Compound & Symmetry & Functional & Remark & Result \\
\hline
PdRu$_3$Y$_4$ & No. 123 & r2SCAN & - & mean Bader basin volume (Y) 14.6 Å³; mean Bader basin volume (Ru) 25.5 Å³; mean Bader basin volume (Pd) 24.4 Å³ \\
Rb$_2$KUBr$_8$ & P2/m & r2SCAN+U & - & site moments (U) 1.27 μB \\
Ga$_4$Sn & No. 139 & r2SCAN & - & absorption of a small sphere in water (400 to 700 nm) 4.6 μm²/μm³; absorption of a small sphere in water (700 to 1350 nm) 1.3 μm²/μm³ \\
ZrTi3Sb2 & Pmc21 & r2SCAN & - & states at Fermi level with spin-orbit coupling 0.49 per eV per atom \\
MgPdSc & No. 63 & r2SCAN & - & quadrupole coupling size (Mg) 10.1 MHz; highest NQR line (Mg) 2.99 MHz; field gradient Vzz (Pd) 2.71 ×10²¹ V/m²; field gradient's asymmetry (Pd) 0.11; quadrupole coupling size (Pd) 43.2 MHz; highest NQR line (Pd) 12.9 MHz \\
AgFeO$_8$Se$_2$ & No. 12 & r2SCAN+U & - & elastic constant (C44) 25.6 GPa; elastic constant (C55) 17.9 GPa; elastic constant (C66) 32.9 GPa; elastic constant (C15) 17.8 GPa; elastic constant (C25) 15.6 GPa; elastic constant (C35) 15.4 GPa \\
CuGe$_2$Mg$_3$Sc$_3$ & No. 189 & r2SCAN & - & shear modulus 58.1 GPa; Young's modulus 140 GPa; Poisson ratio 0.20; density 4.06 g/cm³; hydrostatic bulk modulus 78.8 GPa; universal anisotropy index 0.50 \\
Y2Cu5Ga3 & Ibam & r2SCAN & - & mean Bader basin volume (Y) 15.8 Å³; mean Bader basin volume (Cu) 16.3 Å³; mean Bader basin volume (Ga) 17.5 Å³ \\
BaSrAl2 & Amm2 & r2SCAN & - & electrons per atom (filled shells, Ba 5p) 6.0; band centre from the Fermi level (filled shells, Ba 5p) -13.97 eV; electrons per atom (filled shells, Al 3p) 2.9; band centre from the Fermi level (filled shells, Al 3p) -1.39 eV \\
C20H12Ag2O4 & C2/c & r2SCAN+rVV10 shifted to the HSE06 gap & - & onset of direct absorption at 1 per μm 3.75 eV; calculated onset above band gap 0.03 eV; onset of direct absorption at 10 per μm 4.22 eV; direct absorption at 589 nm 0.00 per μm; efficiency of an ideal solar cell 0.5 μm thick by direct absorption 0.4 % \\
BiAlBr6 & P-1 & r2SCAN shifted to the HSE06 gap + SOC & - & refractive index at 589 nm (at 30° from c) 2.17; refractive index at 589 nm (at 49° from b) 2.22; refractive index at 589 nm (at 31° from a) 2.24 \\
Ta$_3$W$_4$ & No. 139 & r2SCAN & - & plasma frequency 6.67 eV; rms Fermi velocity 7.60 ×10⁵ m/s; resistivity times mean free path 8.86 ×10⁻¹⁶ Ω m²; lowest plasma frequency 5.79 eV; highest plasma frequency 7.07 eV; resistivity times mean free path along best axis 7.80 ×10⁻¹⁶ Ω m² \\
ScWB3 & Cmcm & r2SCAN & - & elastic constant (C11) 445 GPa; elastic constant (C12) 145 GPa; elastic constant (C13) 137 GPa; elastic constant (C22) 608 GPa; elastic constant (C23) 84.3 GPa; elastic constant (C33) 592 GPa \\
Pd$_3$Sn$_2$Y & No. 194 & r2SCAN & metallic, and in good metals electrons carry most of the heat & bulk over shear modulus 3.07; longitudinal sound speed 4.27 km/s; transverse sound speed 2.03 km/s; mean sound speed 2.29 km/s; Debye temperature 254 K; minimum lattice thermal conductivity 0.64 W/(m K) \\
Mg$_2$Zn & No. 180 & r2SCAN & - & mean Bader basin volume (Mg) 9.9 Å³; mean Bader basin volume (Zn) 38.6 Å³ \\
K2LiTe2 & C2/m & r2SCAN+rVV10 & - & electron mass (at 18° from [10−1]) 0.20 m_e; electron mass (along b) 2.0 m_e; electron mass (at 12° from [101]) 4.6 m_e \\